Simulation summary

Compound & Symmetry & Case & Method & Remark & Result \\
\hline
Cs2Pd2CoS4 & Fmmm & - & r2SCAN+rVV10 & - & largest on-site spin moment 1.093 μ_B \\
Ti$_2$VSi$_2$Ge(100) & #65 & 10.6 Å film & r2SCAN & - & nearest-neighbor distance averaged over all atoms 2.516 Å; film thickness measured between the outermost atomic centers 9.657 Å; minimum nearest-neighbour distance 2.401 Å \\
Sn3Ge5S3Te5 & Pm & - & N12 & doubtful: it includes the strain energy of another functional's geometry & formation energy from the elements -0.2 eV/atom \\
BaCaZn$_2$Sn$_2$ & #164 & neutral Ba monovacancy, 24-atom cell & HSE06 & doubtful & electronic density of states near the Fermi level (within about 0.4 eV) 0.342 states/eV per atom \\
ScBi3Sb2Te9 & P3m1 & neutral Sb-on-Bi antisite (site 3 of 3), 45-atom cell & vdW-DF-C09 & - & calculated largest energy gap near the Fermi level 0.430 eV; calculated occupied-unoccupied gap 0.430 eV \\
Sc$_2$CuS$_2$Te$_2$O$_{14}$ & #2 & - & r2SCAN & - & magnetization M 0.0 μ_B/atom \\
MgCdTe$_2$(010) & #12 & 8.4 Å film & r2SCAN & - & nearest-neighbor distance averaged over all atoms 2.792 Å; film thickness measured between the outermost atomic centers 7.149 Å; minimum nearest-neighbour distance 2.737 Å \\
InGa$_2$AlO$_6$(001) & #15 & 7.8 Å film & r2SCAN & - & calculated smallest valence-to-conduction band gap at the same k-point 1.873 eV \\